First-principles data

| Compound | Symmetry | Functional | Result |
|---|---|---|---|
| Y$_8$CP$_3$S$_4$ | R$\bar{3}$m, rhombohedral | r2SCAN | imaginary dielectric function ε$_2$ (interband only) at 3 eV 4.9; imaginary dielectric function ε$_2$ (interband only) at 5 eV 6.6 |
| Na$_3$Sc$_2$InS$_6$ | C2/m, monoclinic | r2SCAN | minimum Sc–S interatomic distance 2.61 Å; minimum In–S interatomic distance 2.64 Å; minimum Na–S interatomic distance 2.84 Å |
| Fe2NiPd | P4/mmm | r2SCAN | J$_s$ 1.65 T; spin polarisation at the Fermi level -57 % |
| K2PdH2F8 | P21/c | HSE06 | calculated bandgap 4.24 eV |
| BaYPd2In4 | Amm2 | r2SCAN | imaginary dielectric function ε$_2$ (interband only) at 3 eV 13; imaginary dielectric function ε$_2$ (interband only) at 5 eV 5.9 |
| YCo | R$\bar{3}$m, rhombohedral | r2SCAN+rVV10 | d ln μ/d ln V of the magnetic moment μ 0.62; inverse volume compressibility 61.0 GPa |
| HfNi$_{14}$Ga | P4/mmm, tetragonal | r2SCAN | worst-axis ρ$_{0λ}$ 15.8 ×10⁻¹⁶ Ω m²; current spin polarization 49 % |
| Tl8Pb | I4/mmm | r2SCAN | DOS(E$_F$) 0.42 per eV per atom |
| TaNbPd$_4$ | Pmmm, orthorhombic | r2SCAN | mean Bader charge on tantalum atoms 1.32 e; mean Bader charge on niobium atoms 1.24 e; mean Bader charge on palladium atoms -0.64 e |
| Cs$_2$Y$_2$NpS$_6$ | C2/m, monoclinic | r2SCAN+rVV10 | hole effective mass along [010] 3.5 m_e; m$_h$* along a 9.5 m_e |
| Li2Cr3(P2O7)2 | P-1 | r2SCAN+U | electron density-of-states effective mass 9.1 m_e; effective density of states in the conduction band at 300 K 6.9e+20 per cm³; CB1–CB2 separation within the CBM spin channel 0.00 eV; density of states effective mass of holes 21 m_e; hole effective density of states (Nv) at 300 K 2.4e+21 per cm³; splitting between the top valence band and the next same-spin band 0.00 eV |
| CsLuTe$_2$ | P6$_3$/mmc, hexagonal | r2SCAN+rVV10 shifted to the HSE06 gap | static refractive index n(0) 2.48; ε$_{inf}$ 6.17; refractive index n (λ = 589 nm) 2.73; long-wavelength Δn 0.088; Δn at 589 nm 0.155; threshold energy for direct absorption of 1 per micrometer 2.98 eV |
| YbRuIrGe$_2$ | I$\bar{4}$m2, tetragonal | r2SCAN | Ir 5d orbital occupancy per atom 8.1; centroid of the occupied Ir 5d PDOS (E$_F$ = 0) -3.11 eV; Ge 4s orbital occupancy per atom 1.2; centroid of the occupied Ge 4s PDOS (E$_F$ = 0) -9.61 eV; Ge 4p orbital occupancy per atom 2.8; centroid of the occupied Ge 4p PDOS (E$_F$ = 0) -3.91 eV |
| HfMnRu2 | P4/mmm | r2SCAN | elastic shear modulus 108 GPa; modulus of elasticity in tension 274 GPa; Poisson's coefficient ν 0.27; crystallographic density D$_x$ 11.9 g/cm^3; inverse volume compressibility 201 GPa; A^U 0.08 |
| TiTa2Se6 | C2/m | r2SCAN+rVV10 | mean Bader charge on titanium atoms 1.65 e; mean Bader charge on tantalum atoms 1.77 e; mean Bader charge on selenium atoms -0.87 e |
| CaPd$_3$Bi | Imma, orthorhombic | r2SCAN | electric field gradient V$_{zz}$ at Ca -1.91 ×10²¹ V/m²; asymmetry parameter η of the Ca EFG tensor 0.70; abs(C$_Q$) for Ca 1.88 MHz; max. NQR freq. (Ca) 0.383 MHz; electric field gradient V$_{zz}$ at Bi 33.9 ×10²¹ V/m²; asymmetry parameter η of the Bi EFG tensor 0.42 |
| C$_{12}$H$_9$Cl$_3$INO | P$\bar{1}$, triclinic | r2SCAN+rVV10 shifted to the HSE06 gap | threshold energy for direct absorption of 1 per micrometer 4.21 eV; calculated absorption onset relative to the band gap 0.06 eV; threshold energy for direct absorption of 10 per micrometer 4.57 eV; linear absorption coefficient (direct transitions, 589 nm) 0.00 per μm; ideal solar cell efficiency for a 0.5 μm thick absorber with direct absorption only 0.0 % |
| Rb2Bi2S3F2 | C2/m | r2SCAN+rVV10 | electron band mass 0.34 m_e |
| Hf6InAl | P4/mmm | r2SCAN | R(450 nm) 54 %; R(550 nm) 59 %; R(633 nm) 62 %; R(650 nm) 61 % |
| HoPdTl | P$\bar{6}$2m, hexagonal | r2SCAN | elastic shear modulus 29.1 GPa; modulus of elasticity in tension 79.2 GPa; Poisson's coefficient ν 0.36; crystallographic density D$_x$ 12.1 g/cm^3; inverse volume compressibility 93.7 GPa; A^U 0.27 |
| Co$_5$NiIr$_6$ | Immm, orthorhombic | r2SCAN | max. atomic-sphere spin moment m$_s$ 2.12 Bohr magnetons |
| Ba$_3$Rh$_7$P$_2$ | R$\bar{3}$m, rhombohedral | r2SCAN | color coordinate L* 76; a* 0.00; CIELAB b* 2; metric chroma C*$_{ab}$ 2 |
| Sc$_3$HfIn | P2$_1$/m, monoclinic | r2SCAN | volume 23.0 Å³/atom |
| Ti$_4$Ir$_5$Zn | P4/mmm, tetragonal | r2SCAN | heat of formation -0.85 eV per atom |